DFT results

With GGA-PBEsol, we obtain for the (110) surface of Ca2CdAsBi (space group Cmc21) (8.6 Å film) a theoretical direct band gap of 0.376 eV. Calculations on the (100) surface of Na2TlPS4 (space group I-42m) (3.5 Å thick) with SOGGA yield a theoretical direct band gap of 1.968 eV. Calculations on the (11-20) surface of ordered InP0.75As0.25 (space group P3m1) (8.4 Å thick) with HISS yield a theoretical direct band gap of 2.377 eV. With LDA, we obtain for the (110) surface of Ba2CaSeO6 (space group Fm-3m) (11.5 Å thick) a theoretical direct band gap of 1.903 eV. With r²SCAN, we obtain for the (010) surface of Ba2ThCu2Se5 (space group C2/m) (6.3 Å film) a theoretical direct band gap of 0.396 eV. Calculations on the (110) surface of LiHTe (space group Pmc2_1) (7.4 Å thick) with LDA yield a theoretical direct band gap of 2.568 eV. In the lab, bulk CuGaSe2 (I-42d) shows a band gap of 1.68 eV (bulk). With HSEsol, we obtain for the (110) surface of chalcopyrite CuGaSe2 (5.9 Å thick) a theoretical direct band gap of 1.763 eV. Calculations on the (010) surface of Cs2BaCd2Se4 (cesium barium cadmium selenide) (space group C2/m) (8.9 Å thick) with HISS+SOC yield a theoretical direct band gap of 2.215 eV. Calculations on the (001) surface of scheelite-type LiBiF4 (11.2 Å thick) with GGA-PBEsol yield a theoretical direct band gap of 4.479 eV. Calculations on the (010) surface of ScTaCo2Bi2 (space group Pmn21) (8.6 Å film) with r2SCAN+rVV10 (remark: doubtful: the gap is so narrow that the bands may be crossed or inverted) yield a theoretical direct band gap of 0.189 eV. With r²SCAN, we obtain for the (100) surface of Zn2Ge3O8 (space group C2/m) (14.4 Å thick) a theoretical direct band gap of 3.177 eV. Calculations on the (11-20) surface of RbNaHg2Br6 (rubidium sodium mercury bromide) (space group R-3) (7.1 Å thick) with vdW-DF2 (remark: doubtful: the cells may differ in a second way, such as a distortion that only some of them made, so their differences needn't come from the stated change) yield a theoretical direct band gap of 2.397 eV.